compound & space group & case & theory & remark & result & observed \\
\hline
tetragonal CdSn3Cu2O6 & P4mm & - & PBE+D3(BJ) & doubtful: the average over energy may be far from the value at the Fermi level itself, and can even change the other way & density of states within about 0.4 eV of the Fermi energy 0.260 states/eV per atom; spin polarization P close to the Fermi level -2.96 % & - \\
cubic CuIn5Se8 & F-43m & - & TPSS & - & density of states within about 0.4 eV of the Fermi energy 0.271 states/eV per atom & - \\
monoclinic SnGeSb4Te8 & P2/m & - & rSCAN & - & density of states within about 0.4 eV of the Fermi energy 0.389 states/eV per atom & - \\
trigonal ZrMo3N4 & P-3m1 & - & r2SCAN meta-GGA & - & density of states within about 0.4 eV of the Fermi energy 0.387 states/eV per atom & - \\
monoclinic TaNb3N4 & C2 & ordered C2 structure with 50% unlike-atom pairs & LDA (VWN) & - & density of states within about 0.4 eV of the Fermi energy 0.117 states/eV per atom & - \\
orthorhombic HFeS2 & Cmcm & - & DFT (PBEsol) & doubtful & density of states within about 0.4 eV of the Fermi energy 0.657 states/eV per atom & - \\
trigonal PbGe5C2 & P3m1 & under an applied pressure of 1.5 GPa & DFT-LDA & - & density of states within about 0.4 eV of the Fermi energy 0.198 states/eV per atom & - \\
monoclinic Ti3W3C5 & Cm & biaxial ε∥ = +1.6%, (001) plane & DFT (PBEsol) & - & density of states within about 0.4 eV of the Fermi energy 0.368 states/eV per atom; strain energy per atom 8.766 meV per atom; average in-plane stress (tensile positive) 7.911 GPa & - \\
cubic PtPd & Fd-3m & - & rSCAN & doubtful & density of states within about 0.4 eV of the Fermi energy 1.534 states/eV per atom & - \\
trigonal VPtS2Se2 & P-3m1 & biaxial ε∥ = +0.8%, (0001) plane & vdW-DF-cx & - & density of states within about 0.4 eV of the Fermi energy 0.475 states/eV per atom; spin polarization P close to the Fermi level 71.31 %; maximum atom-resolved spin moment 1.324 μ_B & - \\
SnZnS2 & P4mm & at 2 GPa & vdW-DF & doubtful & density of states within about 0.4 eV of the Fermi energy 0.184 states/eV per atom & - \\
hexagonal Ti6SeS5 & P-6m2 & - & r2SCAN+rVV10 & - & density of states within about 0.4 eV of the Fermi energy 0.538 states/eV per atom & - \\
monoclinic ScRh6C2S2 & Pm & constrained to the ScRh6C2Se2 lattice & DFT (PBE) & - & density of states within about 0.4 eV of the Fermi energy 0.595 states/eV per atom & - \\
orthorhombic VFe6Co5 & Cmmm & +6.75% shear, axes [100] and [010] & WC & doubtful & density of states within about 0.4 eV of the Fermi energy 0.778 states/eV per atom; spin polarization P close to the Fermi level -44.54 %; maximum atom-resolved spin moment 2.788 μ_B & - \\
monoclinic Nb2O2F3 & C2/c & +3% (001) biaxial strain, out-of-plane dimension fixed & DFT (PBEsol) & doubtful & density of states within about 0.4 eV of the Fermi energy 0.404 states/eV per atom & - \\
trigonal NbSiC2 & P3m1 & - & DFT (PBE) & - & density of states within about 0.4 eV of the Fermi energy 0.369 states/eV per atom & - \\
orthorhombic MnCoNi2 & Pmmm & uniaxially strained by -4.5% along [001], zero transverse strain & WC & - & density of states within about 0.4 eV of the Fermi energy 1.304 states/eV per atom; maximum atom-resolved spin moment 2.740 μ_B & - \\
orthorhombic Fe3CoPd4Ni4 & Pmm2 & biaxial ε∥ = +1.6%, (001) plane & DFT (PBEsol) & - & density of states within about 0.4 eV of the Fermi energy 0.870 states/eV per atom; spin polarization P close to the Fermi level -61.46 %; maximum atom-resolved spin moment 3.108 μ_B; strain energy per atom 5.418 meV per atom; average in-plane stress (tensile positive) 4.058 GPa & - \\
B4Ge & R-3m & - & DFT-LDA & doubtful & density of states within about 0.4 eV of the Fermi energy 0.046 states/eV per atom & - \\
tetragonal MgFe3Se4 & P-4m2 & AFM, alternating (110) planes & PW91 & - & density of states within about 0.4 eV of the Fermi energy 0.613 states/eV per atom; maximum atom-resolved spin moment 2.783 μ_B & - \\
L10 PtMn & - & - & DFT (PBEsol) & doubtful: the run may have ended in a false, metastable or unconverged electronic or spin state & density of states within about 0.4 eV of the Fermi energy 0.595 states/eV per atom; maximum atom-resolved spin moment 3.422 μ_B & ordered moment 4.3 μB (tetragonal, for Mn, 290 K) \\
monoclinic Li3V3S5Se & Cm & biaxial ε∥ = +1.5%, (001) plane & DFT (PBEsol) & - & density of states within about 0.4 eV of the Fermi energy 0.521 states/eV per atom; strain energy per atom 3.093 meV per atom; average in-plane stress (tensile positive) 2.229 GPa & - \\
orthorhombic HfTi3Si4 & Pmn2_1 & -1.5% (001) biaxial strain, out-of-plane dimension fixed & PW91 & doubtful: the average over energy may be far from the value at the Fermi level itself, and can even change the other way & density of states within about 0.4 eV of the Fermi energy 0.376 states/eV per atom & - \\
monoclinic Ta5NbN6 & Cm & - & DFT (PBE) & doubtful & density of states within about 0.4 eV of the Fermi energy 0.110 states/eV per atom & - \\
rhombohedral WMoZn12 & R-3m & biaxial ε∥ = -4.5%, (0001) plane & DFT (PBEsol) & doubtful & density of states within about 0.4 eV of the Fermi energy 0.364 states/eV per atom & - \\
tetragonal Mn3SnN & P-4m2 & - & optB88-vdW & - & density of states within about 0.4 eV of the Fermi energy 0.908 states/eV per atom; maximum atom-resolved spin moment 2.431 μ_B & Mn3SnN (T1 tetragonal (c/a > 1)): ordered moment 3.5 μB (for Mn, Mn(III) site, approximate, preliminary data, neutron diffraction) \\
hexagonal Ti2Ru2AsP & P-6 & - & DFT (PBE) & - & density of states within about 0.4 eV of the Fermi energy 0.661 states/eV per atom & - \\
trigonal Ag5LiF6 & P-3m1 & - & PW91 & doubtful & density of states within about 0.4 eV of the Fermi energy 0.076 states/eV per atom & - \\
hexagonal Ti3CrMo2N6 & P-6 & - & RPBE & - & density of states within about 0.4 eV of the Fermi energy 0.292 states/eV per atom; spin polarization P close to the Fermi level 29.41 %; maximum atom-resolved spin moment 0.712 μ_B & - \\
brunogeierite (GeFe2O4) & - & non-spin-polarized & DFT (PBE) & doubtful & density of states within about 0.4 eV of the Fermi energy 0.899 states/eV per atom & - \\
Bi-II & - & - & r2SCAN meta-GGA & - & density of states within about 0.4 eV of the Fermi energy 0.514 states/eV per atom & - \\
Zr2CN & C2/m & -2.4% uniaxial strain along [010], other dimensions held & revPBE & - & density of states within about 0.4 eV of the Fermi energy 0.276 states/eV per atom & - \\